Calculated properties

amorphous HfO2 with 6.7 OH per 100 Å² of surface, reaction Hf(NMe2)4 → HfC8H24N4(H)* (in which the surface's O-H bond parts, with what it took from the surface in brackets; Hf(NMe2)4 = tetrakis(dimethylamido)hafnium) at a full inhibitor layer of FC6H4NH2 (bound by FC6H4NH2 + OH* → C6H5NF* + H2O; 3.3 per nm²), less one molecule per cell,, 1.19 nm² of surface per supercell
functional: rev-vdW-DF2//r2SCAN+rVV10
remark: not checked against measurements; from a constrained structure, not a true saddle; one patch of a glass that a learned potential made
ΔETS (vs. separated reactants): -0.96 eV